Computed values

At the hybrid DFT (HSE06) level, Li9MnF10 (Cmmm) shows a calculated band gap of 1.22 eV. According to hybrid DFT (HSE06), CuF2·2H2O (Pna2_1) has a calculated band gap of 4.75 eV. According to r2SCAN+U, ZrVO3 (Pna2_1) has a calculated band gap of 1.87 eV. According to DFT (r2SCAN), Co4IrGa8 (P4/mmm) has a calculated band gap of 0.00 eV. According to hybrid DFT (HSE06), Cu3NbS4 (I-4) has a calculated band gap of 2.14 eV. At the DFT (r2SCAN) level, MnPo (P4/nmm) shows a calculated band gap of 1.32 eV. According to DFT (r2SCAN), Sr3Ni2O6 (R-3c) has a calculated band gap of 1.16 eV. At the DFT (r2SCAN) level, Fe3CoSi4 (R3) shows a calculated band gap of 0.00 eV. According to r2SCAN+rVV10, CuGa2RhS5 (Cmc2_1) has a calculated band gap of 0.86 eV. At the hybrid DFT (HSE06) level, SrTiF6 (R-3) shows a calculated band gap of 7.24 eV. According to DFT (r2SCAN), Ca2RuO5 (P2_1/c) has a calculated band gap of 0.15 eV. At the hybrid DFT (HSE06) level, MnHfN2 (Pna2_1) shows a calculated band gap of 2.53 eV. At the r2SCAN+rVV10 level, CuInO(AsO4) (P-1) shows a calculated band gap of 1.62 eV. According to r2SCAN+rVV10, Ag2Zn3SiAs4 (Pmma) has a calculated band gap of 0.00 eV. At the DFT (r2SCAN) level, CaGd4Y11Ru4I20 (P1) shows a calculated band gap of 0.19 eV. According to DFT (r2SCAN), Zn2GeO3 (P-1) has a calculated band gap of 2.14 eV.